First-principles data

Crystal	Symmetry	System	Theory	Result
KPt2	Pmma	-	DFT (PBEsol)	calculated E_g 0.00 eV
LiGaAl	Cmcm	wavelength: 250, thickness: 10	DFT (PBE)	lowest principal plasma energy 7.08 eV; reflectivity R(λ = 250 nm) 84 %; LSPR quality factor −ε′/ε″ (λ = 250 nm) 3.59; lightness index L* 89; a* value -2; b* value -5
LiBiC2O6	R-3, no. 148	gap: HSE06, wavelength: 589, thickness: 500	an independent-particle absorption spectrum with spin-orbit coupling (r2SCAN, with HSE06's shift)	calculated absorption onset relative to the band gap with spin–orbit coupling 0.09 eV; refractive index at 589 nm including spin-orbit coupling 2.02; Δn (589 nm, with SOC) 0.270
cubic antiperovskite SnSr3O	-	-	r2SCAN with spin-orbit coupling	signed inversion gap at the r2SCAN level (positive if normal, negative if inverted) -0.07 eV